{"compound": "underdense amorphous InGaZnO4 of density 5.24 g/cm³", "system": "O atom (neighbours Ga at 1.81 Å (which has 4 O), Zn at 2.01 Å (4 O), In at 2.08 Å (5 O)), quenched structure 8, no defects, broadening of 1 eV, energy axis shifted so the ZnO peak matches experiment", "method": "r2SCAN with half a core hole", "remark": "such values missed their lab check; a learned potential made the glass", "O K-edge onset energy (σ = 0.25 Mb) [eV]": 531.70, "centre of gravity of the oxygen K-edge X-ray absorption spectrum over 528–548 eV [eV]": 538.92, "X-ray absorption peak energy E_p (O K edge, 1st of 5 peaks) [eV]": 534.6, "O K-edge NEXAFS peak energy (2nd peak out of 5) [eV]": 536.6, "position of the 3rd of 5 oxygen K-edge X-ray absorption peaks [eV]": 538.1, "location of the 4th of 5 maxima in the O K-edge absorption cross-section [eV]": 542.2}